Crystal  Symmetry  System  Method  Remark  Result
LiTlGe  P63mc  -  PBEsol  -  min. optical phonon freq. at Γ (imag. as negative) 37.56 cm⁻¹
NbWS4  -  freestanding sheet  PBE  -  work function φ 5.93 eV
CuCd2GaSe4  I-42m  -  PW91  -  calculated highest occupied to lowest unoccupied eigenvalue gap 0.052 eV
BiSbI6  R3  freestanding sheet, 3 layers  PBEsol+D3  -  ionization potential (IP) 5.91 eV
GaAl2As2Sb  P3m1  neutral Al_Sb, 24-atom cell, from the pure elements  LDA  doubtful  formation energy E_f 1.81 eV
NbMoCN  P3m1  -  PBE  -  electronic density of states near the Fermi level (within about 0.4 eV) 0.368 states/eV per atom
Sn8SSe5Te2  Pm  -  rev-vdW-DF2  -  mean nearest-neighbour (NN) distance of tin for a coordination number of 3 2.851 Å
MoSi2-type Ti2Zn  I4/mmm  (110) surface, 10.6 Å film  PBE  -  electronic density of states near the Fermi level (within about 0.2 eV) 1.352 states/eV per atom
TaWN2  Imm2  -  PET-OMat-S (machine-learned potential)  -  E_form -0.73 eV per atom
InGaZnO4  R3m  (11-20) facet, 6.7 Å film  PBE  -  surface energy σ 0.93 J m-2
Ga5P2As3  R3m  N substituting for P (site 2 of 2), 1 in 8  PET-MAD-S 1.6+D3(BJ) (machine-learned potential)  -  substitution energy E_sub 1.38 eV
BeHg2Zn  P21  (001) facet, 12.6 Å film  PW91  -  electronic density of states near the Fermi level (within about 0.2 eV) 0.326 states/eV per atom